formula & system & theory & remark & result \\
\hline
clean Ge(001)-2×1 & reaction PH3(g) → PH2* + H* (dissociative adsorption) at the two atoms of one dimer (bare Ge and bare Ge), 2.56 nm² cell & transition-state theory on HSE06-D3(BJ)//r2SCAN+rVV10 & r2SCAN+rVV10 missed its lab check on barriers & log10 of the rate of crossing the barrier in s⁻¹ (from the gas at 1 Torr, per free site, 300 °C) 3.4; log10 of the rate of crossing the barrier in s⁻¹ (from the gas at 1 Torr, per free site, 400 °C) 3.2; log10 of the rate of crossing the barrier in s⁻¹ (from the gas at 1 Torr, per free site, 500 °C) 3.1; log10 of the rate constant of crossing the barrier in s⁻¹ (from the adsorbed state, 300 °C) 4.5; log10 of the rate constant of crossing the barrier in s⁻¹ (from the adsorbed state, 400 °C) 5.6; log10 of the rate constant of crossing the barrier in s⁻¹ (from the adsorbed state, 500 °C) 6.5 \\
H/Si(001)-(2×1) & reaction SiHCl3(g) + H* → SiHCl2* + HCl(g) (exchange with a surface group; the two bonds swap partners) at a surface Ge atom next to Ge, periodic surface cell, 2.36 nm² & transition-state theory on rev-vdW-DF2//r2SCAN+rVV10 & not checked against measurements & log10 of the rate of crossing the barrier in s⁻¹ (from the gas at 1 Torr, per free site, 400 °C) -8.2; log10 of the rate of crossing the barrier in s⁻¹ (from the gas at 1 Torr, per free site, 600 °C) -5.8; log10 of the rate of crossing the barrier in s⁻¹ (from the gas at 1 Torr, per free site, 800 °C) -4.2; log10 of the rate of crossing the barrier in s⁻¹ (from the gas at 1 Torr, per free site, 1000 °C) -3.1; log10 of the rate constant of crossing the barrier in s⁻¹ (from the adsorbed state, 400 °C) 0.8; log10 of the rate constant of crossing the barrier in s⁻¹ (from the adsorbed state, 600 °C) 3.6 \\
Si(110), with one H on each top Si atom & etch step (*Si)(*SiH)2SiBr + HF(g) → (*Si)(*SiH)SiBrF + *SiH2 (HF breaking the Si-Si chain bond), 1.25 nm² cell & transition-state theory on HSE06-D3(BJ)//r2SCAN+rVV10 with a CCSD(T) cluster correction & r2SCAN+rVV10 missed its lab check on barriers & log10 of the rate of crossing the barrier in s⁻¹ (from the gas at 1 Torr, per free site, 25 °C) -36.5; log10 of the rate of crossing the barrier in s⁻¹ (from the gas at 1 Torr, per free site, 250 °C) -19.6; log10 of the rate of crossing the barrier in s⁻¹ (from the gas at 1 Torr, per free site, 600 °C) -10.4; log10 of the rate constant of crossing the barrier in s⁻¹ (from the adsorbed state, 25 °C) -29.9 \\
α-cristobalite SiO2(101) with 4.9 Si-H per nm² & etch step (*O)3SiH + HCl(g) → (*O)2SiHCl + *OH (HCl breaking the Si-O back bond), supercell cross-section 1.63 nm² & transition-state theory on RPBE//r2SCAN+rVV10 & r2SCAN+rVV10 missed its lab check on barriers & log10 of the rate of crossing the barrier in s⁻¹ (from the gas at 1 Torr, per free site, 25 °C) -22.4; log10 of the rate of crossing the barrier in s⁻¹ (from the gas at 1 Torr, per free site, 250 °C) -11.8; log10 of the rate of crossing the barrier in s⁻¹ (from the gas at 1 Torr, per free site, 600 °C) -6.1 \\
NH$_{2}$/NH-terminated β-Si$_{3}$N$_{4}$(0001) (6.0 NH$_{2}$/nm², 6.0 NH/nm²) & etch step (*N)SnF3 + H2O(g) → *NH + SnF3(OH)(g) (H2O breaking the last Sn-N back bond; once the site has reacted with 2 HF; Sn in place of the reacting Si atom; the site also has a dative bond to *NH; the site also has a dative bond to *NH2), supercell cross-section 1.50 nm² & transition-state theory on HSE06-D3(BJ)//r2SCAN+rVV10 & r2SCAN+rVV10 missed its lab check on barriers; the products lie above the transition state & log10 of the rate of crossing the barrier in s⁻¹ (from the gas at 1 Torr, per free site, 25 °C) -14.4; log10 of the rate of crossing the barrier in s⁻¹ (from the gas at 1 Torr, per free site, 250 °C) -7.4; log10 of the rate of crossing the barrier in s⁻¹ (from the gas at 1 Torr, per free site, 600 °C) -3.5; log10 of the rate constant of crossing the barrier in s⁻¹ (from the adsorbed state, 25 °C) -12.1; log10 of the rate constant of crossing the barrier in s⁻¹ (from the adsorbed state, 250 °C) -1.7; log10 of the rate constant of crossing the barrier in s⁻¹ (from the adsorbed state, 600 °C) 3.8 \\
4H-polytype SiC, (000$\bar{1}$) surface with bilayer steps, remaining dangling bonds terminated by H & reaction Si2H6(g) → SiH3* + SiH3* (dissociative adsorption; SiH3 goes to the C atom and SiH3 to the Si atom) at an atom of a step's edge and a top atom bonded to it (bare Si and bare C), periodic surface cell, 2.62 nm² & transition-state theory on r2SCAN+rVV10 & this method missed its lab check on barriers & log10 of the rate of crossing the barrier in s⁻¹ (from the gas at 1 Torr, per free site, 1100 °C) 2.9; log10 of the rate of crossing the barrier in s⁻¹ (from the gas at 1 Torr, per free site, 1350 °C) 2.7; log10 of the rate of crossing the barrier in s⁻¹ (from the gas at 1 Torr, per free site, 1600 °C) 2.6 \\
H-covered AlN(0001) & reaction Ga(CH3)3(g) + H* → Ga(CH3)2* + CH4(g) (exchange with a surface group; the molecule's C atom bonds to the surface group's H atom, and the rest of the molecule stays on the surface) at a surface Al atom, H on three top atoms in four, 1.00 nm² cell & transition-state theory on rev-vdW-DF2//r2SCAN+rVV10 & not checked against measurements; other bonds change too & log10 of the rate of crossing the barrier in s⁻¹ (from the gas at 1 Torr, per free site, 1100 °C) -3.9; log10 of the rate of crossing the barrier in s⁻¹ (from the gas at 1 Torr, per free site, 1350 °C) -3.2; log10 of the rate of crossing the barrier in s⁻¹ (from the gas at 1 Torr, per free site, 1600 °C) -2.6 \\
bare MgO(100) slab & etch step *Mg + *OH + HCl(g) → *Mg-Cl + H2O(g) (HCl turning OH into H2O; once the site has reacted with 1 HCl), supercell cross-section 1.41 nm² & transition-state theory on HSE06-D3(BJ)//r2SCAN+rVV10 & not checked against measurements; the products lie above the transition state & log10 of the rate of crossing the barrier in s⁻¹ (from the gas at 1 Torr, per free site, 250 °C) 0.7; log10 of the rate of crossing the barrier in s⁻¹ (from the gas at 1 Torr, per free site, 600 °C) 1.7; log10 of the rate constant of crossing the barrier in s⁻¹ (from the adsorbed state, 25 °C) -4.0; log10 of the rate constant of crossing the barrier in s⁻¹ (from the adsorbed state, 250 °C) 3.3; log10 of the rate constant of crossing the barrier in s⁻¹ (from the adsorbed state, 600 °C) 7.2 \\
β-ZrF$_{4}$ ($\bar{1}$11) facet & ligand transfer F* + HCl → Cl* + HF, which hands Cl to a top Zr atom (originally bonded to 6 F), 1.80 nm^2 surface supercell & transition-state theory on ωB97M-V//r2SCAN+rVV10 & r2SCAN+rVV10 missed its lab check on barriers; the products lie above the transition state & log10 of the rate of crossing the barrier in s⁻¹ (from the gas at 1 Torr, per free site, 150 °C) -1.3; log10 of the rate of crossing the barrier in s⁻¹ (from the gas at 1 Torr, per free site, 250 °C) -0.6; log10 of the rate of crossing the barrier in s⁻¹ (from the gas at 1 Torr, per free site, 350 °C) -0.1; log10 of the rate constant of crossing the barrier in s⁻¹ (from the adsorbed state, 150 °C) 3.9; log10 of the rate constant of crossing the barrier in s⁻¹ (from the adsorbed state, 250 °C) 5.4; log10 of the rate constant of crossing the barrier in s⁻¹ (from the adsorbed state, 350 °C) 6.4 \\